| Formula | Symmetry | System | Functional | Result |
|---|---|---|---|---|
| CrB-type strontium monosilicide | Cmcm | (001) facet, 4.1 Å film | PBE | avg. NN distance rNN 2.770 angstrom; slab thickness between the outermost nuclei 2.300 angstrom; minimum atomic pair distance r_min 2.328 angstrom |
| Ga4AlAs5 | I-4 | (100) surface, 18.2 Å film | PBE | avg. NN distance rNN 2.504 angstrom; slab thickness between the outermost nuclei 18.06 angstrom; minimum atomic pair distance r_min 2.459 angstrom |
| GaBP2 | R3m | (11-20) facet, 7.1 Å film | r²SCAN | avg. NN distance rNN 2.035 angstrom; slab thickness between the outermost nuclei 6.184 angstrom; minimum atomic pair distance r_min 1.927 angstrom |
| Cd2P3I | C2/c | (001) facet, 3.7 Å film | PBEsol | avg. NN distance rNN 2.429 angstrom; slab thickness between the outermost nuclei 2.307 angstrom; minimum atomic pair distance r_min 2.196 angstrom |
| Zn2SO | Cm | (010) facet, 5.2 Å film | PBEsol | avg. NN distance rNN 1.993 angstrom; slab thickness between the outermost nuclei 4.108 angstrom; minimum atomic pair distance r_min 1.867 angstrom |
| Hf3S5Se | Cm | free-standing 2D crystal, 2 layers | PBE+D3(BJ) | avg. NN distance rNN 2.549 angstrom; z_max − z_min of the atomic positions 8.962 angstrom; mean interlayer distance 5.863 angstrom |
| ordered Ta0.4Nb0.6N | C2 | (100) facet, 20.7 Å film | PBE | avg. NN distance rNN 2.188 angstrom; slab thickness between the outermost nuclei 19.61 angstrom; minimum atomic pair distance r_min 1.993 angstrom |
| Heusler TiCo2Sn | Fm-3m | (110) surface, 6.4 Å film | PBEsol | avg. NN distance rNN 2.486 angstrom; slab thickness between the outermost nuclei 4.694 angstrom; minimum atomic pair distance r_min 2.413 angstrom |
| BaCu2As2 | I4/mmm | (101) surface, 11.8 Å film | PBEsol | avg. NN distance rNN 2.563 angstrom; slab thickness between the outermost nuclei 10.57 angstrom; minimum atomic pair distance r_min 2.295 angstrom |
| Ni4MoV | C2/m | (110) facet, 4.9 Å film | PBE | avg. NN distance rNN 2.409 angstrom; slab thickness between the outermost nuclei 3.832 angstrom; minimum atomic pair distance r_min 2.381 angstrom |
| CdSiCl6 | R3 | free-standing 2D crystal, 2 layers | rev-vdW-DF2 | avg. NN distance rNN 2.292 angstrom; z_max − z_min of the atomic positions 8.356 angstrom; mean interlayer distance 5.694 angstrom |
| ordered In0.75Al0.25N | P3m1 | (11-20) facet, 5.1 Å film | PBEsol | avg. NN distance rNN 1.998 angstrom; slab thickness between the outermost nuclei 3.703 angstrom; minimum atomic pair distance r_min 1.802 angstrom |
| ordered In0.5Ga0.5N | - | slab cut parallel to the (010) plane, about 12 Å thick (on the ordered crystal's own axes), with Y for the outermost In | PBEsol | avg. NN distance rNN 2.002 angstrom; z_max − z_min of the atomic positions 9.832 angstrom; substituent–host nearest-neighbor distance in the film 2.143 angstrom |
| α-trilithium nitride | - | (10-10) facet, 18.8 Å film | PBEsol | avg. NN distance rNN 2.005 angstrom; minimum atomic pair distance r_min 1.925 angstrom |
| D019 MoRh3 | P63/mmc | (0001) surface, 4.4 Å film | PBE | avg. NN distance rNN 2.536 angstrom; slab thickness between the outermost nuclei 2.133 angstrom; minimum atomic pair distance r_min 2.536 angstrom |
| CoRuSi2 | P2_1 | (100) facet, 9.2 Å film | PBE | avg. NN distance rNN 2.316 angstrom; slab thickness between the outermost nuclei 8.003 angstrom; minimum atomic pair distance r_min 2.300 angstrom |
| TaNO | C2/m | (100) facet, 6.2 Å film | PBEsol | avg. NN distance rNN 1.954 angstrom; slab thickness between the outermost nuclei 4.475 angstrom; minimum atomic pair distance r_min 1.892 angstrom |
| cubic sodium tetrathioantimonate | - | (001) facet, 10.7 Å film | r²SCAN | avg. NN distance rNN 2.561 angstrom; slab thickness between the outermost nuclei 9.944 angstrom; minimum atomic pair distance r_min 2.337 angstrom |
| L12 Cu3Au | Pm-3m | (111) facet, 4.3 Å film | PBEsol | avg. NN distance rNN 2.561 angstrom; slab thickness between the outermost nuclei 2.326 angstrom; minimum atomic pair distance r_min 2.539 angstrom |
| Hf4CN | Cmmm | (100) surface, 15.2 Å film | PBE | avg. NN distance rNN 2.239 angstrom; slab thickness between the outermost nuclei 14.14 angstrom; minimum atomic pair distance r_min 2.182 angstrom |
| MgO | F-43m | (110) surface, 8.0 Å film | LDA | avg. NN distance rNN 1.909 angstrom; slab thickness between the outermost nuclei 6.306 angstrom; minimum atomic pair distance r_min 1.859 angstrom |
| IrWO4 | Cmmm | (010) facet, 6.8 Å film | PBE | avg. NN distance rNN 1.981 angstrom; slab thickness between the outermost nuclei 6.082 angstrom; minimum atomic pair distance r_min 1.958 angstrom |
| Cu3Au-type Cu3Pt | - | (111) facet, 8.6 Å film | PBE | avg. NN distance rNN 2.603 angstrom; slab thickness between the outermost nuclei 6.422 angstrom; minimum atomic pair distance r_min 2.593 angstrom |
| BiInPCl | R3m | free-standing 2D crystal, 2 layers | PBE+D3(BJ) | avg. NN distance rNN 2.783 angstrom; z_max − z_min of the atomic positions 12.64 angstrom; mean interlayer distance 7.706 angstrom |